H interstitial in amorphous Ga-Sn-O (Ga:Sn = 1:1) was studied in HSE06 (relaxed in HSE06) (remark: a learned potential made the glass; not checked against measurements; leaves out levels buried in the valence band; some of its traps are shallow in r2SCAN, and may ionise in a larger cell), where its SD of the filled KS defect eigenvalue over sites, q = -1, OH plus trapped electron pair equals 0.35 eV.